* TaV2O6 (space group P42/mnm): DFT (r2SCAN) net moment 0.33 μB/atom
* Pr(HF)(BF₄)₂F(001) slab (space group P2₁/m, no. 11), terminated by 2 F (out of HF₃) over B, F, F, HF (out of HF₃) and F: DFT (r2SCAN) outer atoms move out from slab middle (F) -0.33 Å
* Sr₂ZnO₃ (space group Pnma, no. 62), Li at the Sr position, crystallographic site 4c, frac. coords. [0.22, 0.25, 0.95]: r2SCAN with HSE06 band edges (remark: further charges may be stable) unpaired electrons (charge 0) 1, unpaired electrons (charge -1) 0.00
* AlV₂O₄(110) slab (space group I4₁/amd, no. 141), terminated by a half layer of Al over V₂O₄: DFT (r2SCAN) work function 4.48 eV
* rutile SnO₂, Ni at the Sn position: hybrid DFT (HSE06) transition level above valence band (-1/-2) 1.91 eV, transition level below conduction band (-1/-2) 0.93 eV
* PtSnTe(110) slab (space group P2₁3, no. 198), terminated by Pt₂SnTe over 2 Sn, from the bulk band edges: hybrid DFT (HSE06) electron affinity 4.40 eV
* PdGeS₃ (space group C2/m, no. 12), neutral S vacancy, Wyckoff position 4i (0.32, 0, 0.35), S-rich limit: r2SCAN+rVV10 defect formation energy 1.81 eV
* scheelite-type CaSeO₄, La at the Ca position, assuming phase equilibrium with the bulk decomposition products: r2SCAN with HSE06 band edges formation energy with Fermi level at valence band top (charge +1) -2.60 eV, formation energy with Fermi level at valence band top (charge -1) 5.86 eV
* orthorhombic Si₂N₂O, interstitial vanadium diffusion, charge state +2, unpaired electrons: 3: RPA+ on r2SCAN's orbitals (remark: this method missed its lab check) migration barrier (along [0 0 1]) 0.76 eV
* γ-TeO2 (space group P212121), O vacancy, site 4a at 0.23 0.36 0.54: DD-RSH-CAM (remark: further charges may be stable) transition level above valence band (+2/0) 2.53 eV, transition level below conduction band (+2/0) 2.65 eV
* cubic ReO3 (space group Pm-3m), (111) surface, ending in half a plane of O over Re: DFT (r2SCAN) tensile surface stress averaged over directions -2.9 N/m
* BaSrAu (space group C2/m, no. 12): r2SCAN+rVV10 states at Fermi level with spin-orbit coupling 0.88 per eV per atom